DFT results

At the DFT-PBE level, Cd3Mg3S5Se (P3m1) (remark: doubtful: it includes the strain energy of another functional's geometry) shows a heat of formation of -1.0 eV per atom.